DFT results

Compound  System  Functional  Remark  Result
reaction Al(N(CH3)2)3* → Al(N(CH3)2)2* + N(CH3)2* on Al-terminated RuAl(100)  -  harmonic transition-state theory on optB88-vdW//rev-vdW-DF2  the same calculation in rev-vdW-DF2 missed its lab check on barriers  decadic logarithm of the forward rate coefficient in s⁻¹ at 200 °C 5.2; decadic logarithm of the forward rate coefficient in s⁻¹ at 300 °C 6.6; decadic logarithm of the forward rate coefficient in s⁻¹ at 400 °C 7.6; log10 of the reverse rate constant in s⁻¹ at 300 °C, per site at unit coverages 9.6; common logarithm of the reaction probability per molecule striking the surface from the gas at 300 °C 0.0
SiCl2OCH3(a) → SiClOCH3(a) + Cl(a) on the Si-terminated (10-12) face of TaSi2  -  harmonic transition-state theory on rev-vdW-DF2  this method missed its lab check on barriers; the surface itself rearranges  decadic logarithm of the forward rate coefficient in s⁻¹ at 200 °C 7.2; decadic logarithm of the forward rate coefficient in s⁻¹ at 300 °C 8.0; decadic logarithm of the forward rate coefficient in s⁻¹ at 400 °C 8.5; log10 of the reverse rate constant in s⁻¹ at 300 °C, per site at unit coverages 8.6
elementary step MoOF4* + Zn* → MoOF3* + ZnF* on Mo(110)  -  harmonic transition-state theory on r2SCAN+rVV10//rev-vdW-DF2  the same calculation in rev-vdW-DF2 missed its lab check on barriers; only an estimate, as no saddle converged; further bonds break past the saddle  log10 of the forward rate constant in s⁻¹ at 200 °C, per site at unit coverages 10.8; log10 of the forward rate constant in s⁻¹ at 300 °C, per site at unit coverages 11.4; log10 of the forward rate constant in s⁻¹ at 400 °C, per site at unit coverages 11.8; log10 of the reverse rate constant in s⁻¹ at 300 °C, per site at unit coverages 8.9
CO* dissociation to C* and O* on NbSi2(10-12) terminated by Si  -  harmonic transition-state theory on r2SCAN+rVV10//rev-vdW-DF2  the same calculation in rev-vdW-DF2 missed its lab check on barriers  decadic logarithm of the forward rate coefficient in s⁻¹ at 200 °C 0.1; decadic logarithm of the forward rate coefficient in s⁻¹ at 300 °C 2.1; decadic logarithm of the forward rate coefficient in s⁻¹ at 400 °C 3.5; common logarithm of the reaction probability per molecule striking the surface from the gas at 300 °C -1.3
reaction SiH2OC(CH3)(CHC(CH3)(O))* → SiHOC(CH3)(CHC(CH3)(O))* + H* on Ni/Si-terminated NiSi(010) (axes b < a < c)  -  harmonic transition-state theory on rev-vdW-DF2  this method missed its lab check on barriers  decadic logarithm of the forward rate coefficient in s⁻¹ at 200 °C 12.5; decadic logarithm of the forward rate coefficient in s⁻¹ at 300 °C 12.6; decadic logarithm of the forward rate coefficient in s⁻¹ at 400 °C 12.8; log10 of the reverse rate constant in s⁻¹ at 300 °C, per site at unit coverages 12.1
the reaction CHCHCHCHCH* → CHCHCHCHC* + H* on W(110)  -  harmonic transition-state theory on RPBE//rev-vdW-DF2  -  decadic logarithm of the forward rate coefficient in s⁻¹ at 200 °C 10.4; decadic logarithm of the forward rate coefficient in s⁻¹ at 300 °C 10.9; decadic logarithm of the forward rate coefficient in s⁻¹ at 400 °C 11.3; log10 of the reverse rate constant in s⁻¹ at 300 °C, per site at unit coverages 4.3
elementary step Rh(CH3)(PF3)2* + H* → Rh(PF3)2* + CH4* on Rh(211)  -  harmonic transition-state theory on r2SCAN+rVV10//rev-vdW-DF2  the same calculation in rev-vdW-DF2 missed its lab check on barriers; the barrier may be far too high, as the path may not begin at the reactant's lowest pose; the slab's lower magnetic state isn't used  log10 of the forward rate constant in s⁻¹ at 200 °C, per site at unit coverages 1.7; log10 of the forward rate constant in s⁻¹ at 300 °C, per site at unit coverages 3.8; log10 of the forward rate constant in s⁻¹ at 400 °C, per site at unit coverages 5.2; log10 of the reverse rate constant in s⁻¹ at 300 °C, per site at unit coverages 0.8
cleavage of bromine from surface-bound MoOBr4, with MoOBr3 and Br both staying adsorbed, on tetragonal MoSi2(112) terminated by silicon  -  harmonic transition-state theory on RPBE//rev-vdW-DF2  the surface itself rearranges; further bonds break past the saddle  decadic logarithm of the forward rate coefficient in s⁻¹ at 200 °C 11.5; decadic logarithm of the forward rate coefficient in s⁻¹ at 300 °C 11.8; decadic logarithm of the forward rate coefficient in s⁻¹ at 400 °C 11.9
reaction Ru(PhEt)* → Ru(cyclo[C(CHCH3)CHCHCHCHCH])* + H* on Ru(10-11)  PhEt: ethylbenzene  harmonic transition-state theory on RPBE//rev-vdW-DF2  -  decadic logarithm of the forward rate coefficient in s⁻¹ at 200 °C 5.5; decadic logarithm of the forward rate coefficient in s⁻¹ at 300 °C 6.8; decadic logarithm of the forward rate coefficient in s⁻¹ at 400 °C 7.7; log10 of the reverse rate constant in s⁻¹ at 300 °C, per site at unit coverages 5.7
decomposition of adsorbed Al(CH3CH(CH2)CH3)3I to adsorbed Al(CH3CH(CH2)CH3)3 and adsorbed I on γ-TiAl(110) with Al termination  -  harmonic transition-state theory on RPBE//rev-vdW-DF2  -  decadic logarithm of the forward rate coefficient in s⁻¹ at 200 °C 8.8; decadic logarithm of the forward rate coefficient in s⁻¹ at 300 °C 9.5; decadic logarithm of the forward rate coefficient in s⁻¹ at 400 °C 10.0; log10 of the reverse rate constant in s⁻¹ at 300 °C, per site at unit coverages 13.1
the reaction Mo(C6H6)* → Mo(cyclo[CCHCHCHCHCH])* + H* on Si-terminated Mo3Si(110)  -  harmonic transition-state theory on r2SCAN+rVV10//rev-vdW-DF2  the same calculation in rev-vdW-DF2 missed its lab check on barriers  decadic logarithm of the forward rate coefficient in s⁻¹ at 200 °C -4.6; decadic logarithm of the forward rate coefficient in s⁻¹ at 300 °C -1.6; decadic logarithm of the forward rate coefficient in s⁻¹ at 400 °C 0.5; log10 of the reverse rate constant in s⁻¹ at 300 °C, per site at unit coverages 3.1
CH3C(N)(O)N* → CH3C(O)N* + N* on Cu(111)  -  harmonic transition-state theory on RPBE//rev-vdW-DF2  -  decadic logarithm of the forward rate coefficient in s⁻¹ at 200 °C 12.7; decadic logarithm of the forward rate coefficient in s⁻¹ at 300 °C 12.7; decadic logarithm of the forward rate coefficient in s⁻¹ at 400 °C 12.8; log10 of the reverse rate constant in s⁻¹ at 300 °C, per site at unit coverages -0.5
elementary step CH3OH* + Cl* → CH3O* + HCl* on Co(0001)  -  harmonic transition-state theory on r2SCAN+rVV10//rev-vdW-DF2  the same calculation in rev-vdW-DF2 missed its lab check on barriers  log10 of the forward rate constant in s⁻¹ at 200 °C, per site at unit coverages 0.3; log10 of the forward rate constant in s⁻¹ at 300 °C, per site at unit coverages 2.6; log10 of the forward rate constant in s⁻¹ at 400 °C, per site at unit coverages 4.2; log10 of the reverse rate constant in s⁻¹ at 300 °C, per site at unit coverages 9.9
surface decomposition of CH3CHCH2N(CH3)CH3* to CH3N(CH3)CH2CHCH2* + H* on the Al termination of θ-CuAl2(001)  -  harmonic transition-state theory on r2SCAN+rVV10//rev-vdW-DF2  the same calculation in rev-vdW-DF2 missed its lab check on barriers  decadic logarithm of the forward rate coefficient in s⁻¹ at 200 °C -2.5; decadic logarithm of the forward rate coefficient in s⁻¹ at 300 °C 0.2; decadic logarithm of the forward rate coefficient in s⁻¹ at 400 °C 2.2; log10 of the reverse rate constant in s⁻¹ at 300 °C, per site at unit coverages 4.0
CO* dissociation to C* and O* on Al3Ti(110) terminated by Al  -  harmonic transition-state theory on optB88-vdW//rev-vdW-DF2  the same calculation in rev-vdW-DF2 missed its lab check on barriers  decadic logarithm of the forward rate coefficient in s⁻¹ at 200 °C 6.1; decadic logarithm of the forward rate coefficient in s⁻¹ at 300 °C 7.1; decadic logarithm of the forward rate coefficient in s⁻¹ at 400 °C 7.8; log10 of the reverse rate constant in s⁻¹ at 300 °C, per site at unit coverages -4.1; common logarithm of the reaction probability per molecule striking the surface from the gas at 300 °C 0.0
CH3CC(a) → CH2CC(a) + H(a) on the (110) face of CsCl-prototype RuSi terminated by both Ru and Si  -  harmonic transition-state theory on rev-vdW-DF2  this method missed its lab check on barriers  decadic logarithm of the forward rate coefficient in s⁻¹ at 200 °C 0.4; decadic logarithm of the forward rate coefficient in s⁻¹ at 300 °C 2.5; decadic logarithm of the forward rate coefficient in s⁻¹ at 400 °C 3.9; log10 of the reverse rate constant in s⁻¹ at 300 °C, per site at unit coverages 5.8